## monoclinic NaTl₃Cu₄Te₂O₁₂ [C2/m]
r2SCAN+U results
mean Bader effective charge QB of Na: 0.89 e
mean Bader effective charge QB of Tl: 0.77 e
mean Bader effective charge QB of Cu: 1.19 e
mean Bader effective charge QB of Te: 3.34 e
mean Bader effective charge QB of O: -1.22 e

## RbGa3S5 [P21/c]
r2SCAN+rVV10 results
average volume per atom: 24.7 A^3/atom

## monoclinic C₁₆H₁₃NO₂S [Cc]
r2SCAN+rVV10 shifted to the HSE06 gap results
real part of the refractive index at 589 nm with the electric field 18° off the a axis: 1.59
refractive index along the b axis at 589 nm: 1.99
principal refractive index at 589 nm (axis inclined 24° to c): 2.38

## monoclinic C₁₄H₁₄MnN₂O₅S₂ [C2/c]
r2SCAN+rVV10 results
computed VBM–CBM gap: 1.72 eV